| Compound | Symmetry | Case | experiment | Theory | Remark | Result |
|---|---|---|---|---|---|---|
| InGa4P2Sb3 | R3m | on the lattice of InGa4P2As3 | - | HSE12 | doubtful | calculated smallest direct gap 0.557 eV |
| SnS2 | R-3m | on the lattice of ZrS2 | unstrained SnS2 (CdI2 type, P-3m1): smallest direct gap 2.88 eV (single crystal, forbidden direct transitions, optical absorption) | HSE06 hybrid DFT | - | calculated smallest direct gap 2.145 eV |
| TiSiC2 | P-4m2 | -1% uniaxial strain along [001] | - | HSE12s | - | calculated smallest direct gap 1.085 eV |
| Na2LiOCl | P4/mmm | - | - | HSE06 hybrid DFT | - | calculated smallest direct gap 4.620 eV |
| K3OI | Pm-3m | - | - | DFT-LDA | - | calculated smallest direct gap 0.951 eV |
| Be3Zn3Se5Te | P3m1 | - | - | r2SCAN meta-GGA | - | calculated smallest direct gap 1.457 eV |
| Rb6H4IBr | C2/m | fixed Cs6H4IBr cell | - | HSE06 hybrid DFT | - | calculated smallest direct gap 3.965 eV |
| Ca2TaNO3 | Cmcm | fixed Sr2TaNO3 cell | - | HSE06 hybrid DFT | - | calculated smallest direct gap 1.931 eV |
| MgCN2 | R-3m | +2.25% biaxial strain in the (0001) plane, other dimensions held | - | HSE12 | - | calculated smallest direct gap 6.093 eV |
| MgZn5CdO7 | Cm | - | - | r²SCAN+rVV10 | - | calculated smallest direct gap 1.078 eV |
| CsRbAu2 | P4/mmm | - | - | AM05 | - | calculated smallest direct gap 1.587 eV |
| Cd3As2O8 | P-1 | fixed Cu3As2O8 cell | - | DFT (PBEsol) | - | calculated smallest direct gap 1.931 eV |
| BeHg3Te4 | P-4m2 | - | - | HSE06 hybrid DFT | - | calculated smallest direct gap 0.611 eV |
| TaOCl2Br | C2/m | - | - | r2SCAN meta-GGA | - | calculated smallest direct gap 3.087 eV |
| Cd2Zn3O5 | R3m | - | Cd0.4Zn0.6O (alloy, wurtzite, P63mc): optical gap 2.95 eV (direct, electrodeposited polycrystalline film, optical transmission) | TASK | - | calculated smallest direct gap 0.829 eV |
| CO2 | Pa-3 | at 4 GPa | - | DD-RSH-CAM | - | calculated smallest direct gap 12.44 eV |
| ZnCd3STe3 | R3m | - | - | HSE06 hybrid DFT | - | calculated smallest direct gap 1.145 eV; hole mass (harmonic mean over directions) 0.253 m_e |
| CsRb3Tl2Ag2Te4 | Pm | - | - | HSE06 hybrid DFT | - | calculated smallest direct gap 2.047 eV |
| In3Al2As5 | R3m | +4.5% axial strain along [0001] at fixed cross-section | - | HSE06 hybrid DFT | - | calculated smallest direct gap 0.556 eV; energy relative to the unstrained cell 19.87 meV/atom; uniaxial stress, positive in tension 5.228 GPa |
| wurtzite SiGe | P63mc | - | - | WC | - | calculated smallest direct gap 0.376 eV |
| BeCd3S2Se2 | R3m | - | - | r²SCAN+rVV10 | - | calculated smallest direct gap 1.326 eV |
| In2AlP3 | Imm2 | - | - | HSE06 hybrid DFT | - | calculated smallest direct gap 2.135 eV |
| Ca6SeSTe4 | C2/m | fixed Sr6SeSTe4 cell | - | HLE17 | - | calculated smallest direct gap 2.518 eV |
| Cd2MgZn3Se6 | P1 | - | - | HSEsol | - | calculated smallest direct gap 2.054 eV |